We ran r²SCAN on Be3CuSe2Te2 in C2 and found that its average distance from Be to its 4 nearest neighbors is 2.347 angstrom and its average distance from Cu to its 4 nearest neighbors is 2.462 angstrom.

When BeCuSeTe in Cc is calculated with r²SCAN, the average distance from Be to its 4 nearest neighbors is 2.341 angstrom and the average distance from Cu to its 4 nearest neighbors is 2.461 angstrom.